* Ta3CN2 in C2/m, monoclinic: rSCAN DOS near EF (about ±0.4 eV) 0.342 states/eV per atom
* NaCd in Pmmn, orthorhombic, +1.2% uniaxial deformation along [100]: DFT (PBEsol) DOS near EF (about ±0.2 eV) 0.394 states/eV per atom, strain energy Es 0.308 meV/atom, uniaxial stress (tension positive) 0.531 GPa